| formula | space group | system | functional | remark | substitution energy [eV] |
|---|---|---|---|---|---|
| β-K2SO4-type barium orthosilicate | - | Bi replacing Si, 1 in 4 | r2SCAN | - | 8.68 |
| Cd₂Hg₂SSe₃ | R3m | Te replacing Se (next to 3 Cd and 1 Hg), 1 in 12 | HSE06 | doubtful: it includes the strain energy of another functional's geometry | 0.42 |
| YPdAs | P31m | Al replacing As (next to 3 Pd and 6 Y), 1 in 9 | PBEsol | doubtful | 2.22 |
| K2AuP | Cmcm | Hg substituting for Au, 1 in 8 | PBEsol | doubtful | 1.12 |
| InGa₇Se₄S₄ | Pm | As replacing Se (site 3 of 4), 1 in 8 | MS1 | doubtful: it includes the strain energy of another functional's geometry | 1.68 |
| Zr₅Si₃ | Fmmm | Mo replacing Zr (14-fold site), 1 in 20 | HSE06 | - | 0.03 |
| ZrNiGa | P-62m | Nb replacing Zr, 1 in 9 | PBEsol | - | 0.95 |
| Ba₂MgAl₇ | P-4m2 | Pb replacing Mg, 1 in 4 | PET-OMat-S (machine-learned potential) | - | 0.05 |